First-principles data

- a free-standing (101) film of 6 cation layers cut from tetragonal (P42/nmc) Hf0.5Zr0.5O2, indexed on a 3.6 × 3.6 × 5.2 Å cell, Hf and Zr in alternate planes, 1×2 cell, bare, doped with 2 La for Hf and 1 O vacancy per 90 Å² cell, dopants in the outermost cation layer at the face with the lower vacuum level before doping: LDA on r2SCAN+rVV10 geometries (remark: not checked against measurements) solution energy (hexagonal La2O3 consumed, monoclinic HfO2 formed) -1.509 eV per La, vacuum-level offset relative to its undoped value (high-E_vac face minus low-E_vac face, labelled prior to doping) 0.65 eV